Computed values

lithium platinum phosphide (Li2PtP) in R3m, no. 160 by DFT-r2SCAN → density 6.79 g/cm³, energy above competing phases -33 meV/atom, cohesive energy 3.87 eV/atom, states at Fermi level 0.27 per eV per atom
Na2MgSiS4 in I-4, no. 82 by DFT-r2SCAN → density 2.03 g/cm³, energy above competing phases 25 meV/atom, cohesive energy 3.83 eV/atom
SrMnAsF in P4/nmm, no. 129 by DFT-r2SCAN → density 5.06 g/cm³, energy above competing phases -55 meV/atom, cohesive energy 4.42 eV/atom
lithium tetrafluoroaluminate in P2_1/c, no. 14 by DFT-r2SCAN → density 3.15 g/cm³, energy above competing phases 9 meV/atom, cohesive energy 5.09 eV/atom
intermetallic Pd2CuZn in I-4m2, no. 119 by DFT-r2SCAN → density 10.34 g/cm³, energy above competing phases 114 meV/atom, cohesive energy 3.70 eV/atom, states at Fermi level 0.37 per eV per atom
barium aluminum germanide (BaAlGe) in P-6m2, no. 187 by r²SCAN+rVV10 → density 4.67 g/cm³, energy above competing phases -18 meV/atom, cohesive energy 3.93 eV/atom, states at Fermi level 0.46 per eV per atom
Cs2CaSiO4 in Pnma, no. 62 by DFT-r2SCAN → density 4.36 g/cm³, energy above competing phases 16 meV/atom, cohesive energy 5.13 eV/atom
lithium lanthanum antimonide (LiLa6Sb) in Fm-3m, no. 225 by DFT-PBEsol → density 6.60 g/cm³, states at Fermi level 1.36 per eV per atom
LiNiIrH7 in R3m by DFT-PBEsol → density 6.20 g/cm³, states at Fermi level 0.15 per eV per atom
barium hafnium oxide (Ba2HfO4) in I4/mmm, no. 139 by DFT-r2SCAN → density 7.34 g/cm³, energy above competing phases -10 meV/atom, cohesive energy 6.54 eV/atom
calcium rhodium phosphide (CaRhP) in Pnma, no. 62 by DFT-PBE → density 5.45 g/cm³, energy above competing phases 20 meV/atom, cohesive energy 4.67 eV/atom, states at Fermi level 0.48 per eV per atom
NaCaBO3 in C2/m, no. 12 by DFT-r2SCAN → density 2.74 g/cm³, energy above competing phases 47 meV/atom, cohesive energy 5.71 eV/atom
LaCoSi in P4/nmm by DFT-r2SCAN → density 6.18 g/cm³, energy above competing phases -68 meV/atom, cohesive energy 5.08 eV/atom, states at Fermi level 0.27 per eV per atom
lithium hexafluorotantalate in R-3, no. 148 by DFT-r2SCAN → density 4.71 g/cm³, energy above competing phases -75 meV/atom, cohesive energy 5.34 eV/atom
InSn2Se2Br in P3m1 by r²SCAN+rVV10 → density 5.56 g/cm³, energy above competing phases 99 meV/atom, cohesive energy 3.24 eV/atom
Ge2As2Te in Cc by r²SCAN+rVV10 → density 5.45 g/cm³, cohesive energy 3.35 eV/atom
KCdGeAs2 in P-1, no. 2 by r²SCAN+rVV10 → density 4.79 g/cm³, energy above competing phases -23 meV/atom, cohesive energy 2.88 eV/atom
matlockite-type bismuth oxychloride by optB86b-vdW → density 7.68 g/cm³, energy above competing phases -144 meV/atom; vs experimental value: density 7.7 g/cm³ (298 K)
ordered Sn0.5Ge0.5Br2 in Pnna, no. 52 by r²SCAN+rVV10 → density 4.21 g/cm³, cohesive energy 2.88 eV/atom
hafnium trihydride in P6_3/mmc, no. 194 by DFT-r2SCAN → density 10.42 g/cm³, cohesive energy 3.71 eV/atom, states at Fermi level 0.294 per eV per atom
KScW2O8 in P-3m1 by DFT-r2SCAN → density 4.60 g/cm³, energy above competing phases 26 meV/atom, cohesive energy 6.32 eV/atom
L12 La3In by DFT-PBE → density 6.75 g/cm³, energy above competing phases -25 meV/atom, cohesive energy 4.06 eV/atom, states at Fermi level 1.71 per eV per atom
inverse perovskite lithium barium fluoride by DFT-r2SCAN → density 5.29 g/cm³, energy above competing phases -18 meV/atom, cohesive energy 5.05 eV/atom; vs experimental value: density 5.237 g/cm³ (cubic, 293 K, X-ray density)
YFe2H in C2/m by DFT-r2SCAN → density 6.29 g/cm³, energy above competing phases 220 meV/atom, cohesive energy 4.04 eV/atom, states at Fermi level 0.30 per eV per atom
intermetallic RhSn in Pnma, no. 62 by DFT-r2SCAN → density 9.82 g/cm³, cohesive energy 4.84 eV/atom, states at Fermi level 0.391 per eV per atom
potassium manganese telluride (KMnTe2) in I-4m2, no. 119 by DFT-r2SCAN → density 4.31 g/cm³, energy above competing phases 127 meV/atom, cohesive energy 2.90 eV/atom, states at Fermi level 0.38 per eV per atom
Sc2Ti2Si2H in I4/mmm by r²SCAN+rVV10 → density 3.71 g/cm³, energy above competing phases 46 meV/atom, cohesive energy 5.07 eV/atom, states at Fermi level 0.77 per eV per atom
Ba2PI in R-3m, no. 166 by r²SCAN+rVV10 → density 4.50 g/cm³, energy above competing phases -84 meV/atom, cohesive energy 4.07 eV/atom; vs experimental value: density 4.48 g/cm³ (anti-α-NaFeO2 type)
lanthanum scandium antimonide (La3ScSb2) in P-4m2, no. 115 by DFT-r2SCAN → density 6.18 g/cm³, cohesive energy 4.46 eV/atom, states at Fermi level 0.891 per eV per atom
Li2BaCu2Si2 in R-3m by DFT-r2SCAN → density 4.20 g/cm³, energy above competing phases 59 meV/atom, cohesive energy 3.46 eV/atom, states at Fermi level 0.60 per eV per atom
CsBi4F13 in I-4 by DFT-r2SCAN → density 7.13 g/cm³, cohesive energy 3.85 eV/atom
barium trisulfide in P-42_1m, no. 113 by DFT-r2SCAN → density 3.85 g/cm³, energy above competing phases -27 meV/atom, cohesive energy 3.99 eV/atom; vs experimental value: density 3.94 g/cm³